DFT results

## HgS (#186), +2.25% (0001) biaxial strain
r2SCAN meta-GGA results
frequency of the lowest Γ-point optical mode (negative values denote imaginary frequencies): 17.42 cm⁻¹

## KLiO2 (#194)
DFT (PBEsol) results
frequency of the lowest Γ-point optical mode (negative values denote imaginary frequencies): -177.1 cm⁻¹

## ferroelectric CsH2PO4
r2SCAN meta-GGA results
frequency of the lowest Γ-point optical mode (negative values denote imaginary frequencies): 44.77 cm⁻¹
direction-averaged optical dielectric constant: 2.313
mean long-wavelength refractive index: 1.521
experimental value: CsH2PO4 (P21/m): refractive index = 1.524 (at 589 nm, greatest principal value, optical microscopy)

## CsYO2 (#99)
MACE-MPA-0 (machine-learned potential) results
frequency of the lowest Γ-point optical mode (negative values denote imaginary frequencies): -55.42 cm⁻¹

## InScNP (P3m1), on the lattice of InScNAs
PET-OMat-S (machine-learned potential) results
frequency of the lowest Γ-point optical mode (negative values denote imaginary frequencies): 88.02 cm⁻¹

## zinc-blende CdS, -3% (111) biaxial strain
DFT (PBE) results
frequency of the lowest Γ-point optical mode (negative values denote imaginary frequencies): 228.4 cm⁻¹

## W2GeSi3 (#65), uniaxially strained by -1% along [100]
SevenNet-0 (machine-learned potential) results
frequency of the lowest Γ-point optical mode (negative values denote imaginary frequencies): 70.01 cm⁻¹

## Sc4AsN3 (#8)
DFT (PBEsol) results
frequency of the lowest Γ-point optical mode (negative values denote imaginary frequencies): 102.5 cm⁻¹

## SnCSi2O8 (#71)
DFT (PBEsol) results
frequency of the lowest Γ-point optical mode (negative values denote imaginary frequencies): -446.2 cm⁻¹
direction-averaged optical dielectric constant: 4.785
mean long-wavelength refractive index: 2.187

## Al4SeS3 (#6)
r2SCAN meta-GGA results
frequency of the lowest Γ-point optical mode (negative values denote imaginary frequencies): 73.01 cm⁻¹

## Mg7S5Se2 (#119)
SevenNet-l3i5+D3(BJ) (machine-learned potential) results
frequency of the lowest Γ-point optical mode (negative values denote imaginary frequencies): 44.26 cm⁻¹

## CdCl2 (#166), +3% [1-100]/[0001] shear strain
r2SCAN+D3(BJ) results
frequency of the lowest Γ-point optical mode (negative values denote imaginary frequencies): 133.8 cm⁻¹

## TaNbRu5Co (Immm)
MACE-MPA-0 (machine-learned potential) results
frequency of the lowest Γ-point optical mode (negative values denote imaginary frequencies): -25.73 cm⁻¹

## ZnSiN2 (#160)
PBE+D3(BJ) results
frequency of the lowest Γ-point optical mode (negative values denote imaginary frequencies): 163.8 cm⁻¹

## hexagonal-diamond Ge, uniaxially strained by +3% along [11-20]
PET-OMAD-S (machine-learned potential) results
frequency of the lowest Γ-point optical mode (negative values denote imaginary frequencies): 58.15 cm⁻¹

## ScAlN2 (P-3m1)
PET-OMAD-S (machine-learned potential) results
frequency of the lowest Γ-point optical mode (negative values denote imaginary frequencies): 121.7 cm⁻¹